Calculated properties

ZrNCl (R-3m) was studied in r²SCAN+rVV10, where its density equals 4.50 g/cm³, its energy above competing phases equals -194 meV/atom and its cohesive energy equals 6.22 eV/atom.
In the lab, BiRhSe (P213) shows a density of 10.47 g/cm³ (pyrite type, 298 K, ordered, X-ray density). Within r2SCAN, BiRhSe (P2₁3) is found to have a density of 10.18 g/cm³, an energy above competing phases of -101 meV/atom and a cohesive energy of 3.88 eV/atom.
Within r2SCAN, MgBeSn₂As₄ (I4̄) is found to have a density of 4.77 g/cm³, an energy above competing phases of 23 meV/atom and a cohesive energy of 3.25 eV/atom.
Zr₂TiO₆ (Pbcn) was studied in r2SCAN, where its density equals 5.51 g/cm³, its energy above competing phases equals 15 meV/atom and its cohesive energy equals 7.27 eV/atom.
In3AlSb4 (P-43m) was studied in r²SCAN+rVV10, where its density equals 5.37 g/cm³, its energy above competing phases equals 6 meV/atom and its cohesive energy equals 3.06 eV/atom.
Er2InTe (Cmcm) was studied in r2SCAN, where its density equals 8.67 g/cm³, its energy above competing phases equals -26 meV/atom and its states at Fermi level equals 0.45 per eV per atom.
Within r²SCAN+rVV10, BaAu2S2 (I41/amd) is found to have a density of 7.52 g/cm³, an energy above competing phases of -37 meV/atom and a cohesive energy of 4.27 eV/atom.
Ca₃Au₄ (R3̄) was studied in r2SCAN, where its density equals 9.29 g/cm³, its energy above competing phases equals 2 meV/atom, its cohesive energy equals 3.67 eV/atom and its states at Fermi level equals 0.37 per eV per atom.
Within r2SCAN, Ba₃Se₂O₉ (P6₃/mmc) is found to have a density of 5.99 g/cm³, an energy above competing phases of 102 meV/atom and a cohesive energy of 4.50 eV/atom.
Within r²SCAN+D4, Zr₅As₂Te₄ (R3̄m) is found to have a density of 6.86 g/cm³, an energy above competing phases of 14 meV/atom and a states at Fermi level of 0.28 per eV per atom.
Nd₅CuTe₄ (I4/m) was studied in r²SCAN+rVV10, where its density equals 7.04 g/cm³, its energy above competing phases equals 20 meV/atom and its states at Fermi level equals 0.38 per eV per atom.
ilmenite-type TiSnO₃ (R3̄) was studied in r²SCAN+rVV10, where its density equals 4.68 g/cm³, its energy above competing phases equals 24 meV/atom and its cohesive energy equals 5.95 eV/atom.
Within r²SCAN+U, Mg₂₄ZnNi₇O₃₂ (Pm3̄m) is found to have a density of 4.41 g/cm³ and an energy above competing phases of 3 meV/atom.
Experiment gives HfN (Fm-3m) a density of 14 g/cm³. Within PBEsol, rocksalt hafnium nitride is found to have a density of 14.02 g/cm³, an energy above competing phases of 19 meV/atom and a states at Fermi level of 0.30 per eV per atom.
Within r²SCAN+rVV10, MgHgTe₂ (P4̄m2) is found to have a density of 5.86 g/cm³, an energy above competing phases of 15 meV/atom and a cohesive energy of 2.47 eV/atom.
Within r2SCAN, RuBe₇Ge₈As₁₆ (P1) is found to have a density of 5.02 g/cm³, an energy above competing phases of 74 meV/atom and a cohesive energy of 3.61 eV/atom.
Within r²SCAN+rVV10, ZrTi₂Ga₅ (I4/mmm) is found to have a density of 6.92 g/cm³, an energy above competing phases of 17 meV/atom, a cohesive energy of 4.43 eV/atom and a states at Fermi level of 0.42 per eV per atom.
Within r2SCAN, Zr₃₆CrGe₁₇N₁₈ (P6̄m2) is found to have a density of 7.00 g/cm³, an energy above competing phases of 160 meV/atom, a cohesive energy of 6.26 eV/atom and a states at Fermi level of 0.42 per eV per atom.
Within r2SCAN, CaZnSn (P6₃mc) is found to have a density of 5.26 g/cm³, an energy above competing phases of -56 meV/atom, a cohesive energy of 2.85 eV/atom and a states at Fermi level of 0.08 per eV per atom.
Within PBE0, Pb8RhGe7F48 (P-1) is found to have a density of 4.73 g/cm³ and an energy above competing phases of 0 meV/atom.
In the lab, InSbSe3 (α, orthorhombic) shows a density of 6.16 g/cm³. InSbSe₃ (Pnma) was studied in r²SCAN+rVV10, where its density equals 5.80 g/cm³, its energy above competing phases equals -10 meV/atom and its cohesive energy equals 3.20 eV/atom.
Mg₂In₆Sn (Fmmm) was studied in r²SCAN+rVV10, where its density equals 6.47 g/cm³, its cohesive energy equals 2.59 eV/atom and its states at Fermi level equals 0.412 per eV per atom.
AgHf₂₃N₁₂ (Pmm2) was studied in PBEsol, where its density equals 13.38 g/cm³, its energy above competing phases equals 102 meV/atom and its states at Fermi level equals 0.41 per eV per atom.
BaLu₂Te₄ (Pnma) was studied in r²SCAN+rVV10, where its density equals 6.98 g/cm³, its energy above competing phases equals -43 meV/atom and its cohesive energy equals 4.81 eV/atom.
Within r2SCAN, TcCuAl₂ (P4/mmm) is found to have a density of 6.73 g/cm³, an energy above competing phases of -12 meV/atom, a cohesive energy of 4.76 eV/atom and a states at Fermi level of 0.30 per eV per atom.
Within r2SCAN, Sc₂CoAl₄Ge₂ (I4/mmm) is found to have a density of 4.41 g/cm³, an energy above competing phases of -44 meV/atom, a cohesive energy of 4.50 eV/atom and a states at Fermi level of 0.22 per eV per atom.
VW₂B₄ (Immm) was studied in r2SCAN, where its density equals 11.79 g/cm³, its energy above competing phases equals 32 meV/atom, its cohesive energy equals 7.01 eV/atom and its states at Fermi level equals 0.31 per eV per atom.
In experiments on ThGe2 (orthorhombic), the density is 8.64 g/cm³. thorium digermanide (Cmmm) was studied in r2SCAN, where its density equals 8.88 g/cm³, its energy above competing phases equals -50 meV/atom, its cohesive energy equals 5.24 eV/atom and its states at Fermi level equals 0.32 per eV per atom.
SrCu2Zn3 (Cmcm) was studied in r2SCAN, where its density equals 6.45 g/cm³, its energy above competing phases equals -20 meV/atom, its cohesive energy equals 2.54 eV/atom and its states at Fermi level equals 0.38 per eV per atom.
Within r²SCAN+rVV10, AlTe (P63/mmc) (no spin) is found to have a density of 4.09 g/cm³ and a cohesive energy of 3.56 eV/atom.
HfZr2Sb (I-4) was studied in r2SCAN, where its density equals 8.76 g/cm³, its energy above competing phases equals 21 meV/atom, its cohesive energy equals 5.61 eV/atom and its states at Fermi level equals 0.52 per eV per atom.
Within r2SCAN, Fe2B2O5 (P-1) is found to have a density of 3.94 g/cm³, an energy above competing phases of 72 meV/atom and a cohesive energy of 5.98 eV/atom.